Simulation summary

GeMnS4 (C2/m) was studied in r2SCAN+rVV10, where its heat of formation equals -0.6 eV atom⁻¹.
Within PET-OMat-S (machine-learned potential), Ru3TaTi2 (Cmmm) is found to have a heat of formation of -0.6 eV atom⁻¹.